DFT results

BaO3Zn2 in Cmc21 | HSE06 | theoretical least direct gap 3.53 eV
Mg2N3Ta in Cmc21 | r²SCANh | theoretical least direct gap 4.30 eV | theoretical band gap with spin-orbit coupling 4.11 eV | density 5.73 g/cm³ | energy above competing phases 59 meV/atom
N3ScW in Cc, treated as non-magnetic | r2SCAN | theoretical least direct gap 1.94 eV
Ir3Si5 in P21/c | HSE06 | theoretical least direct gap 1.52 eV | theoretical band gap with spin-orbit coupling 1.43 eV; vs experiment: band gap = 1.2 eV (direct, optical)
AuAl7W12O48 in P1 | HSE06 | theoretical least direct gap 3.16 eV
Au2O3Si in P212121 | HSE06 | theoretical least direct gap 2.15 eV
F4S in P212121 | HSE06 | theoretical least direct gap 6.78 eV
ZnSO4 in I-4 | HSE06 | theoretical least direct gap 7.34 eV